Task: estimate the HSE06 result for Si0.515Al0.405Y0.08O1.235N0.348 glass (remark: a learned potential made the glass).
Answer: calculated electronic gap counting tail states 4.60 eV

Task: estimate the HSE06 result for amorphous Al47Sc29Ta24 oxide (remark: a learned potential made the glass).
Answer: calculated electronic gap counting tail states 5.09 eV

Task: estimate the r2SCAN result for Mg0.65Si0.35O0.675N0.45 glass (remark: a learned potential made the glass).
Answer: calculated electronic gap counting tail states 2.74 eV

Q: What does r2SCAN give for La0.41Si0.35Al0.24O1.218N0.305 glass (remark: a learned potential made the glass)?
A: The calculated electronic gap counting tail states is 3.36 eV.

Task: estimate the r2SCAN result for (Al2O3)0.491(Y2O3)0.327(SiO2)0.182 glass (remark: a learned potential made the glass).
Answer: calculated electronic gap counting tail states 4.34 eV

Task: estimate the r2SCAN result for (SrO)0.568(SiO2)0.295(Al2O3)0.136 glass (remark: a learned potential made the glass).
Answer: calculated electronic gap counting tail states 4.07 eV

Task: estimate the HSE06 result for (Al2O3)0.328(La2O3)0.291(SiO2)0.267(TiO2)0.113 glass (remark: a learned potential made the glass).
Answer: calculated electronic gap counting tail states 5.18 eV

Q: What does r2SCAN give for (La2O3)0.533(SiO2)0.361(Al2O3)0.107 glass (remark: a learned potential made the glass)?
A: The calculated electronic gap counting tail states is 4.26 eV.

Task: estimate the r2SCAN result for amorphous Al40.5Y30Si29.5 oxide (remark: a learned potential made the glass).
Answer: calculated electronic gap counting tail states 4.38 eV

Task: estimate the HSE06 result for amorphous Al35Ta35La30 oxide (remark: a learned potential made the glass).
Answer: calculated electronic gap counting tail states 5.18 eV

Task: estimate the HSE06 result for Si0.42La0.36Al0.22O1.244N0.311 glass (remark: a learned potential made the glass).
Answer: calculated electronic gap counting tail states 4.58 eV

Task: estimate the HSE06 result for (La2O3)0.393(Al2O3)0.354(SiO2)0.253 glass (remark: a learned potential made the glass).
Answer: calculated electronic gap counting tail states 5.28 eV

Q: What does r2SCAN give for amorphous Ta45Si35La20 oxynitride with 34% N (remark: a learned potential made the glass)?
A: The calculated electronic gap counting tail states is 2.70 eV.

Task: estimate the HSE06 result for amorphous Al40.5Si33.5Y26 oxide (remark: a learned potential made the glass).
Answer: calculated electronic gap counting tail states 5.79 eV

Task: estimate the r2SCAN result for (SiO2)0.427(MgO)0.354(Ta2O5)0.146(Al2O3)0.073 glass (remark: a learned potential made the glass).
Answer: calculated electronic gap counting tail states 4.11 eV

Q: What does HSE06 give for amorphous Si45Ta45Ti10 oxynitride with 34% N (remark: a learned potential made the glass)?
A: The calculated electronic gap counting tail states is 3.27 eV.

Q: What does HSE06 give for amorphous Si72La28 oxynitride with 16% N (remark: a learned potential made the glass)?
A: The calculated electronic gap counting tail states is 4.96 eV.

Q: What does HSE06 give for (Al2O3)0.533(Y2O3)0.336(SiO2)0.131 glass (remark: a learned potential made the glass)?
A: The calculated electronic gap counting tail states is 5.34 eV.

Q: What does HSE06 give for (Al2O3)0.519(Y2O3)0.333(SiO2)0.148 glass (remark: a learned potential made the glass)?
A: The calculated electronic gap counting tail states is 5.29 eV.

Q: What does HSE06 give for (SiO2)0.742(Al2O3)0.182(Y2O3)0.075 glass (remark: a learned potential made the glass)?
A: The calculated electronic gap counting tail states is 5.47 eV.

Task: estimate the HSE06 result for (SiO2)0.837(Al2O3)0.116(Y2O3)0.047 glass (remark: a learned potential made the glass).
Answer: calculated electronic gap counting tail states 5.78 eV

Task: estimate the HSE06 result for (SiO2)0.701(Al2O3)0.156(Ta2O5)0.143 glass (remark: a learned potential made the glass).
Answer: calculated electronic gap counting tail states 5.18 eV

Task: estimate the r2SCAN result for (SiO2)0.74(SrO)0.26 glass (remark: a learned potential made the glass).
Answer: calculated electronic gap counting tail states 4.23 eV

Q: What does HSE06 give for amorphous Si59Al29Y12 oxynitride with 20% N (remark: a learned potential made the glass)?
A: The calculated electronic gap counting tail states is 4.94 eV.